Calculated properties

DFT-LDA gives In3Ga3As2P3Sb [Pm] (remark: doubtful: it includes the strain energy of another functional's geometry) an In3Ga3As5Sb–In3Ga3P5Sb mixing energy (Pm endmembers as reference) of 3.622 meV atom⁻¹.